Computed values

Within PBEsol, FrAsH (C2/m, No. 12) is found to have an elastic Debye temperature of 111.5 K.